Computed values

Q: What does r2SCAN shifted to the HSE06 gap with spin–orbit coupling give for Ag2BiCl5 [C2/c, #15]?
A: The calculated offset of the absorption onset above the band gap is 0.12 eV, the energy at which direct absorption first reaches 10 per micrometre is 2.93 eV, the 589 nm absorption coefficient due to k-conserving transitions is 0.00 per μm and the ideal solar cell efficiency for a 0.5 μm thick absorber with direct absorption only is 9.9 %.